Computed values

compound; symmetry; functional; density [g/cm³]; mean distance to the nearest neighbour [Å]; lattice constant a [Å]; lattice constant c [Å]; mean distance from the Ba site to its 8 nearest neighbours [Å]; measured
Ba1 O4 S1; #141; DFT-r2SCAN; 4.024; 1.684; 7.551; 6.756; 2.741; Ba1 O4 S1 (rhombic, Pnma): density 4.5 g/cm³